formula	space group	method	remark	mixing enthalpy with respect to I41/a YNbO₄ and I41/a ScNbO₄ [meV/atom]
YScNb₂O₈	I-4	MACE-MPA-0 (machine-learned potential)	doubtful: the cell and its end members may not have kept one structure	16.59